Calculated properties

compound, symmetry, case, functional, remark, result
Pd2CoSn, No. 216, -, PBEsol+DMFT, -, largest paramagnetic-state d-shell local moment at long times 1.446 Bohr magnetons; max. instantaneous d moment 1.782 Bohr magnetons; ratio of the quasiparticle effective mass to the band mass 5.446
V2Ta3Nb2C7, R3m, -, PBEsol+DMFT, -, largest paramagnetic-state d-shell local moment at long times 0.186 Bohr magnetons; max. instantaneous d moment 1.774 Bohr magnetons; ratio of the quasiparticle effective mass to the band mass 1.127
Co2PdNi6, C2/m, -, PBEsol+DMFT, -, largest paramagnetic-state d-shell local moment at long times 1.496 Bohr magnetons; max. instantaneous d moment 1.831 Bohr magnetons; ratio of the quasiparticle effective mass to the band mass 3.336
RuCuZn2, No. 123, -, PBEsol+DMFT, -, largest paramagnetic-state d-shell local moment at long times 0.210 Bohr magnetons; max. instantaneous d moment 1.391 Bohr magnetons; ratio of the quasiparticle effective mass to the band mass 1.260
Mo3Co3Ni2, Pmm2, -, PBEsol+DMFT, -, largest paramagnetic-state d-shell local moment at long times 0.767 Bohr magnetons; max. instantaneous d moment 1.784 Bohr magnetons; ratio of the quasiparticle effective mass to the band mass 1.974
RuIr6Ag3, No. 156, -, PBEsol+DMFT, -, largest paramagnetic-state d-shell local moment at long times 0.121 Bohr magnetons; max. instantaneous d moment 1.578 Bohr magnetons; ratio of the quasiparticle effective mass to the band mass 1.031
SrPdCuGe2, I-4m2, -, PBEsol+DMFT, -, largest paramagnetic-state d-shell local moment at long times 0.025 Bohr magnetons; max. instantaneous d moment 0.692 Bohr magnetons; ratio of the quasiparticle effective mass to the band mass 1.006
NiGeF4, No. 31, -, PBEsol+DMFT, -, largest paramagnetic-state d-shell local moment at long times 1.931 Bohr magnetons; max. instantaneous d moment 1.949 Bohr magnetons
Mg2Ni2Al, No. 71, strained +6.75% in shear between [001] and [100], PBEsol+DMFT, -, largest paramagnetic-state d-shell local moment at long times 0.036 Bohr magnetons; max. instantaneous d moment 0.892 Bohr magnetons; ratio of the quasiparticle effective mass to the band mass 1.129
β-MoTe2, -, at a pressure of 1 GPa, PBEsol+DMFT, -, largest paramagnetic-state d-shell local moment at long times 0.095 Bohr magnetons; max. instantaneous d moment 1.754 Bohr magnetons; ratio of the quasiparticle effective mass to the band mass 1.075
WCr2PtC, No. 123, in the WCr2PtN lattice, PBEsol+DMFT, -, largest paramagnetic-state d-shell local moment at long times 0.940 Bohr magnetons; max. instantaneous d moment 2.231 Bohr magnetons; ratio of the quasiparticle effective mass to the band mass 1.868
Cu2CoSn, F-43m, -, PBEsol+DMFT, -, largest paramagnetic-state d-shell local moment at long times 0.369 Bohr magnetons; max. instantaneous d moment 1.382 Bohr magnetons; ratio of the quasiparticle effective mass to the band mass 1.541
ScHfRuIn, P4mm, -, PBEsol+DMFT, -, largest paramagnetic-state d-shell local moment at long times 0.049 Bohr magnetons; max. instantaneous d moment 1.470 Bohr magnetons; ratio of the quasiparticle effective mass to the band mass 1.035
ScNbMnFe, No. 131, (001)-plane biaxial strain: +3%, PBEsol+DMFT, -, largest paramagnetic-state d-shell local moment at long times 0.841 Bohr magnetons; max. instantaneous d moment 2.058 Bohr magnetons; ratio of the quasiparticle effective mass to the band mass 1.720
V2O3, No. 12, -, PBEsol+DMFT, -, largest paramagnetic-state d-shell local moment at long times 1.353 Bohr magnetons; max. instantaneous d moment 1.953 Bohr magnetons; ratio of the quasiparticle effective mass to the band mass 3.757
Mg7MnO8, No. 123, uniaxially strained by -1% along [110], PBEsol+DMFT, -, largest paramagnetic-state d-shell local moment at long times 4.814 Bohr magnetons; max. instantaneous d moment 4.832 Bohr magnetons
NbSnAs, No. 129, -, PBEsol+DMFT, -, largest paramagnetic-state d-shell local moment at long times 0.047 Bohr magnetons; max. instantaneous d moment 1.735 Bohr magnetons; ratio of the quasiparticle effective mass to the band mass 1.087
CaRh3Si2, No. 191, -, PBEsol+DMFT, -, largest paramagnetic-state d-shell local moment at long times 0.014 Bohr magnetons; max. instantaneous d moment 1.105 Bohr magnetons; ratio of the quasiparticle effective mass to the band mass 1.059
TiBi2AlO6, R3, -, PBEsol+DMFT, -, largest paramagnetic-state d-shell local moment at long times 0.820 Bohr magnetons; max. instantaneous d moment 1.348 Bohr magnetons
HfTiVSe6, No. 8, "under uniaxial strain of +3% in the [010] direction, other dimensions fixed", PBEsol+DMFT, -, largest paramagnetic-state d-shell local moment at long times 1.300 Bohr magnetons; max. instantaneous d moment 2.075 Bohr magnetons; ratio of the quasiparticle effective mass to the band mass 2.020
VCuO2, P63/mmc, on the lattice of ScCuO2, PBEsol+DMFT, -, largest paramagnetic-state d-shell local moment at long times 1.975 Bohr magnetons; max. instantaneous d moment 2.158 Bohr magnetons
TaNbGaC, No. 6, -, PBEsol+DMFT, -, largest paramagnetic-state d-shell local moment at long times 0.042 Bohr magnetons; max. instantaneous d moment 1.695 Bohr magnetons; ratio of the quasiparticle effective mass to the band mass 1.043
RhPtNiGa, F-43m, +1.5% biaxial strain in the (110) plane, PBEsol+DMFT, -, largest paramagnetic-state d-shell local moment at long times 0.661 Bohr magnetons; max. instantaneous d moment 1.181 Bohr magnetons; ratio of the quasiparticle effective mass to the band mass 2.242
IrCuS4, No. 65, -, PBEsol+DMFT, "doubtful: the run may have ended in a false, metastable or unconverged electronic or spin state", largest paramagnetic-state d-shell local moment at long times 0.010 Bohr magnetons; max. instantaneous d moment 0.361 Bohr magnetons; ratio of the quasiparticle effective mass to the band mass 1.000